Cu2NiSiSe4 (space group Pmn21) by HSE06 hybrid DFT -> net magnetization 0.2 μB per atom
MnSrSeO₆ (space group No. 149) by ωB97X -> net magnetization 0.3 μB per atom
ScIrBa₂O₆ (space group No. 123), 67% unlike-species pairs, P4/mmm ordering by HSE06 hybrid DFT -> net magnetization 0.2 μB per atom
TiIn₂RbCl₆ (space group No. 146), ε_biax = -1.5% in the (0001) plane by MS-B86bl -> net magnetization 0.1 μB per atom
CaReF6 (space group R-3m) by DD-RSH-CAM -> net magnetization 0.4 μB per atom
Co3Ni5 (space group P4/mmm) by PBEsol+SOC -> net magnetization 1.0 μB per atom
Ni₂Pd₃Fe (space group No. 65) by r2SCAN meta-GGA -> net magnetization 1.0 μB per atom
WVS₃Se (space group No. 156), pressure: 6 GPa by HSE06+D3(BJ) -> net magnetization 0.2 μB per atom
nickel carbonate (space group No. 167), +1% axial strain in the [1-100] direction by DFT (PBEsol) (remark: not the ground state) -> net magnetization 0.4 μB per atom
GdNbO4 (space group C2/c), +3% biaxial strain in the (001) plane, other dimensions held by HSE06 hybrid DFT -> net magnetization 1.2 μB per atom
RuMn (space group No. 221), lattice parameters set to MnFe values by DFT-LDA -> net magnetization 1.3 μB per atom
Mn₂CaSb₂ (space group No. 164) by N12 (remark: not the ground state) -> net magnetization 0.9 μB per atom